DFT results

According to HSE06 hybrid DFT, BiMgAsO4 (Cm) (remark: doubtful: it includes the strain energy of another functional's geometry) has a mixing energy relative to MgBi2O4 and MgAs2O4 in the C2/m structure of 38.83 meV per atom.